Computed values

In6Bi2SbTe2Se (Cm); PBEsol; E_form: -0.2 eV per atom
Cd5OS4 (I-4m2); r²SCAN; E_form: -0.9 eV per atom
Ag2ZnSiSe4 (Pmn21); mBEEF; E_form: -0.4 eV per atom
NaTaSe2 (P-6m2); SCAN; E_form: -1.0 eV per atom
WGeSi (C2/m); LDA (remark: doubtful: it includes the strain energy of another functional's geometry); E_form: -0.2 eV per atom
zinc thorium nitride (ZnThN2) (Pmmn); PBEsol; E_form: -1.0 eV per atom
TaTi3Si2Ge2 (Pm); PBEsol; E_form: -0.6 eV per atom
luzonite-type In0.75Ga0.25As (P-43m); HSE06 (remark: doubtful: it includes the strain energy of another functional's geometry); E_form: -0.4 eV per atom
C3Si4Ge7 (R3m); PET-MAD-S 1.6 (machine-learned potential); E_form: 0.4 eV per atom
cesium platinum carbide (Cs2PtC2) (P-3m1); r²SCAN; E_form: -0.2 eV per atom
HfZr3C4 (Pm-3m); WC (remark: doubtful: it includes the strain energy of another functional's geometry); E_form: -1.0 eV per atom
Sn2PtS2Se4 (P3m1); r²SCAN+rVV10; E_form: -0.5 eV per atom